Calculated properties

r2SCAN run on trigonal ditantalum nitride (P-31m, trigonal), V_Ta–B complex, B adjacent to 5 Ta and 2 N finished: shortest B-Ta distance = 2.16 Å, shortest B-N distance = 2.52 Å, distance of B from the nearest ideal Ta site (a vacated one) = 1.89 Å